Computed values

Compound	System	Functional	Remark	Result
OH- and H-passivated Si(100)-2×1 (one of each per dimer, OH lining one side of the row and H the other)	surface Si atom (bonded to 3 Si, and to C of the adsorbate; 1.5 Å below the adsorbate-free surface's top heavy atom) beside reacted AlMe3 (split into C2H7AlO (with OH from the slab, on O) and CH3 (on Si)), areal coverage of 0.85 per square nanometer	HSE06 ΔSCF on r2SCAN+rVV10 geometries	its lab check passed, but had no case like this; other products may be lower	core-level Si 2p3/2 binding energy (from the vacuum level of the adsorbate-free surface, calibrated to one measured line) 103.97 eV; core-level Si 2p3/2 binding-energy shift (relative to the substrate's own line) 0.29 eV
clean NiSi(010) slab (Miller indices referred to the Pnma cell with b shortest)	surface Si atom (bonded to 4 Ni and Si, and to Cl of the adsorbate; 0.1 Å above the adsorbate-free surface's top heavy atom) beside reacted SiMe3Cl (split into C3H9Si (on Si) and Cl (on Si)), areal coverage of 0.89 per square nanometer	RPBE ΔSCF on r2SCAN+rVV10 geometries	its lab check passed, but had no case like this; the thin slab distorts; the surface is metastable, as it has a lower form; other products may be lower	core-level Si 2p3/2 binding energy (from the Fermi level, calibrated to one measured line) 99.91 eV; core-level Si 2p3/2 binding-energy shift (relative to the substrate's own line) 0.23 eV
dried amorphous SiO$_{2}$ surface with strained, exposed Si and a free OH density of 1.4 nm⁻²	surface Si atom (bonded to 4 O, and to N of the adsorbate; 1.5 Å below the adsorbate-free surface's top heavy atom) beside intact adsorbed aniline, areal coverage of 0.69 per square nanometer	PBEsol ΔSCF on r2SCAN+rVV10 geometries	its lab check passed, but had no case like this; one small patch, and a learned potential made the glass; the surface is metastable, as it has a lower form	core-level Si 2p3/2 binding energy (from the vacuum level of the adsorbate-free surface, calibrated to one measured line) 108.98 eV; core-level Si 2p3/2 binding-energy shift (relative to the substrate's own line) 0.41 eV